Simulation summary

With HISS, we obtain for hexagonal RuY₃Ba (P6₃/mmc) a calculated band gap Eg of 0.0 eV.
Calculations on orthorhombic Au₂CaSiGe (Fmm2) with mBEEF yield a calculated band gap Eg of 0.0 eV.
Calculations on a (11-20) film of TaWC2 (about 7 Å thick, with Ti for the outermost Ta) with DFT-r2SCAN yield a calculated band gap Eg of 0.0 eV.
Calculations on orthorhombic ordered In₀.₆₂₅Ga₀.₃₇₅ (Fmmm) with DFT-r2SCAN yield a calculated band gap Eg of 0.0 eV.